Computed values

r²SCAN run on (100) Mo2ScN4 surface in Pnnm, #58 finished: γ_surf = 1.8 J m⁻²
r²SCAN+U+rVV10 run on RuCu2O5 in I4mm, #107 finished: V/N = 16 Å3/atom
r²SCAN run on Zn2Ni5NbSb2 in I4/mmm, #139 finished: V/N = 15 Å3/atom
the study of doping limits (r²SCAN+rVV10, against HSE06's band edges) run on InCdAsS in R3m, #160 finished: n-type doping limit below the conduction band minimum = -0.53 eV